DFT results

Q: What does GGA-PBEsol give for BaBeAsH (P3m1)?
A: The electron band mass is 1.30 m₀.

Task: estimate the PET-OMAD-S (machine-learned potential) result for La2GaSi3 (Pmm2) (remark: without LO-TO splitting).
Answer: top zone-centre optical mode 404 cm⁻¹

Task: estimate the GGA-PBEsol result for K3ZnF6 (P-1).
Answer: lattice parameter a 5.982 Å, lattice constant b 6.051 Å, c 6.212 Å, mass per unit volume 3.014 g/cm3 and avg. NN distance r_NN 2.146 Å

Q: What does evGW0@r2SCAN give for HfZr2S3Se3 (P3m1)?
A: The theoretical energy gap is 1.54 eV.

Task: estimate the HSE12s result for ordered Hf1.5Zr0.5Sn (P-4m2).
Answer: volume per atom 22.6 A^3/atom

Q: What does r2SCAN+D3(BJ) give for A15 V3Ir (Pm-3n) (+3.6% biaxial strain in the (111) plane, other dimensions held)?
A: The electronic density of states near the Fermi level (within about 0.2 eV) is 0.543 states/eV per atom, the elastic strain energy is 59.29 meV atom⁻¹ and the average in-plane stress (tensile positive) is 18.31 GPa.

Task: estimate the r²SCAN result for AlB4N5 (I-4m2) (-0.75% biaxial strain in the (001) plane).
Answer: volume per atom 6.6 A^3/atom

Q: What does PET-OMat-S (machine-learned potential) give for Pb4Sn2S2Te3Se (C2)?
A: The maximum zone-centre vibrational frequency of the computational cell is 157.5 cm⁻¹.

Q: What does GGA-PBEsol give for V5Cr (P4/mmm)?
A: The electronic density of states near the Fermi level (within about 0.2 eV) is 1.472 states/eV per atom.

Q: What does r²SCAN give for Al6N5As (P31m)?
A: The E_f is -1.29 eV atom⁻¹.

Task: estimate the PBEsol+D3(BJ) result for GaAl2P2As (P3m1) (+1% uniaxial strain along [11-20]).
Answer: elastic strain energy 0.753 meV atom⁻¹ and uniaxial stress (tension positive) 1.181 GPa

Q: What does HSE06+D3(BJ) give for Hf4N4AtBr3 (Fmm2)?
A: The theoretical energy gap is 3.09 eV.

Task: estimate the r²SCAN result for stannite CuZn2InS4 (I-42m) (remark: without LO-TO splitting).
Answer: top zone-centre optical mode 337 cm⁻¹

Task: estimate the LAK result for NaInS2 (R3m) (remark: doubtful: it includes the strain energy of another functional's geometry).
Answer: E_f -1.14 eV atom⁻¹

Task: estimate the HSE06 result for SnSe2O6 (P21/c).
Answer: theoretical energy gap 4.94 eV

Task: estimate the r²SCAN result for RbScO2 (P63/mmc) (at 4.5 GPa) (remark: without LO-TO splitting).
Answer: top zone-centre optical mode 621 cm⁻¹